Calculated properties

- Mo(cyclo-C(CH$_2$CH$_2$)CHCHCHCH)* → Mo* + cyclo-C(CH$_2$CH$_2$)CHCHCHCH* on Mo(110): RPBE//rev-vdW-DF2 (remark: the barrier may be far too high, as the path may not begin at the reactant's lowest pose; DFT didn't follow the whole path) activation barrier from the adsorbed reactant 0.61 eV
- the reaction AlH(N(CH3)2)* → Al(N(CH3)2)* + H* on Al-terminated RuAl(100): optB88-vdW//rev-vdW-DF2 (remark: the same calculation in rev-vdW-DF2 missed its lab check) activation barrier from the adsorbed reactant 0.86 eV
- dissociation of adsorbed SiF$_2$ into SiF* and F* on Si-terminated TaSi$_2$(10-12): RPBE//rev-vdW-DF2 (remark: the surface itself rearranges) activation barrier from the adsorbed reactant 0.63 eV, energy of the transition state relative to the gas-phase reactant -0.69 eV
- bond scission of adsorbed CH$_3$C that gives CH$_2$C* and H* on ruthenium (10-15): r2SCAN+rVV10//rev-vdW-DF2 (remark: the same calculation in rev-vdW-DF2 missed its lab check) activation barrier from the adsorbed reactant 0.45 eV
- the reaction CHNH* → CNH* + H* on Co/Si-terminated CoSi2(110): rev-vdW-DF2 (remark: this method missed its lab check) activation barrier from the adsorbed reactant 1.32 eV
- reaction Pt(cyclo[CCHCHCHCH])(CH3)3* → Pt(CH3)3* + cyclo[CCHCHCHCH]* on Si-terminated PtSi(011) (axes b < a < c): r2SCAN+rVV10//rev-vdW-DF2 (remark: the same calculation in rev-vdW-DF2 missed its lab check) activation barrier from the adsorbed reactant 0.86 eV
- surface reaction AlH$_2$_ads → AlH_ads + H_ads on NiAl(110), Al/Ni termination: rev-vdW-DF2 (remark: this method missed its lab check) activation barrier from the adsorbed reactant 0.10 eV
- Al(CH$_3$CH(CH$_2$)CH$_3$)3F* → Al(CH$_3$CH(CH$_2$)CH$_3$)2F* + CH$_3$CH(CH$_2$)CH$_3$* on the Al-terminated Al$_3$Ta(110) surface: rev-vdW-DF2 (remark: this method missed its lab check; the barrier may be too low, as DFT didn't follow the whole path) activation barrier from the adsorbed reactant 0.62 eV
- bond scission of adsorbed CH$_2$N that gives CH$_2$* and N* on nickel (111): RPBE//rev-vdW-DF2 activation barrier from the adsorbed reactant 1.54 eV
- splitting of chemisorbed AlCl2I into adsorbed AlClI and a chlorine adatom on Al-terminated θ-CuAl2(001): optB88-vdW//rev-vdW-DF2 (remark: the same calculation in rev-vdW-DF2 missed its lab check) activation barrier from the adsorbed reactant 0.36 eV, energy of the transition state relative to the gas-phase reactant -1.73 eV
- reaction Ru(chd)(CO)3* → Ru(chd)(CO)2* + CO* on Ru/Si-terminated CsCl-type RuSi(110) precovered with 12.9 Si per nm², 1.7 nm² cell, chd: 1,3-cyclohexadiene: r2SCAN+rVV10//rev-vdW-DF2 (remark: the same calculation in rev-vdW-DF2 missed its lab check on clean surfaces' barriers) activation barrier from the adsorbed reactant 0.83 eV, energy of the transition state relative to the gas-phase reactant 0.06 eV
- the reaction TiH(NH)* → TiH* + NH* on N/Ti-terminated TiN(100): r2SCAN+rVV10//rev-vdW-DF2 (remark: the same calculation in rev-vdW-DF2 missed its lab check) activation barrier from the adsorbed reactant 2.46 eV
- dissociation of adsorbed cyclo[CH(O)CH$_2$CH$_2$CHCHCH$_2$CH$_2$CH] into cyclo[CCH$_2$CH$_2$CH(O)CHCH$_2$CH$_2$CH]* and H* on Rh(111): r2SCAN+rVV10//rev-vdW-DF2 (remark: the same calculation in rev-vdW-DF2 missed its lab check; the slab's lower magnetic state isn't used) activation barrier from the adsorbed reactant 0.29 eV
- surface reaction CH$_3$NH(a) → CH$_3$N(a) + H(a) on the N termination of ε-TaN(10-11): rev-vdW-DF2 (remark: this method missed its lab check) activation barrier from the adsorbed reactant 0.81 eV
- bond scission of adsorbed CCHCHC that gives CCHCC* and H* on tungsten (110): RPBE//rev-vdW-DF2 activation barrier from the adsorbed reactant 1.08 eV
- the reaction Co(CH2CHCH2)(CO)* → Co(CO)* + CH2CHCH2* on Al/Co-terminated CoAl(110): RPBE//rev-vdW-DF2 (remark: a structure isn't fully relaxed) activation barrier from the adsorbed reactant 0.52 eV
- reaction Ti(CH3NCH2)(N(CH3)2)2(Cp)* → Ti(N(CH3)2)2(Cp)* + CH3NCH2* on Al-terminated Al3Ti(110): rev-vdW-DF2 (remark: this method missed its lab check) activation barrier from the adsorbed reactant 0.55 eV
- surface reaction CHNH_ads → CNH_ads + H_ads on Al$_3$Sc(111), Al/Sc termination: rev-vdW-DF2 (remark: this method missed its lab check) activation barrier from the adsorbed reactant 1.61 eV
- dissociation of adsorbed SiI$_2$ into SiI* and I* on Si-terminated NbSi$_2$(10-12): rev-vdW-DF2 (remark: this method missed its lab check; the surface itself rearranges) activation barrier from the adsorbed reactant 0.07 eV
- the reaction Mo(OH)* → Mo* + OH* on Si-terminated hexagonal MoSi2(10-11): rev-vdW-DF2 (remark: this method missed its lab check; the saddle has no imaginary mode on a rigid slab) activation barrier from the adsorbed reactant 0.72 eV
- reaction IrO(EtCp)* → IrO* + (EtCp)* on Ir(111): r2SCAN+rVV10//rev-vdW-DF2 (remark: the same calculation in rev-vdW-DF2 missed its lab check; a much lower path may exist; DFT didn't follow the whole path) activation barrier from the adsorbed reactant 1.07 eV
- PF$_2$* dissociation to PF* + F* on Si-terminated IrSi(011) (cell axes ordered b < a < c): optB88-vdW//rev-vdW-DF2 (remark: the same calculation in rev-vdW-DF2 missed its lab check) activation barrier from the adsorbed reactant 0.39 eV
- the reaction CH3C* → CH3* + C* on Si-terminated Mo5Si3(110): r2SCAN+rVV10//rev-vdW-DF2 (remark: the same calculation in rev-vdW-DF2 missed its lab check) activation barrier from the adsorbed reactant 2.36 eV
- the reaction cyclo[CH(SiI2)CHCHCHCH]* → cyclo[CH(SiI)CHCHCHCH]* + I* on Si-terminated TiSi(210) (axes b < c < a): RPBE//rev-vdW-DF2 activation barrier from the adsorbed reactant 0.02 eV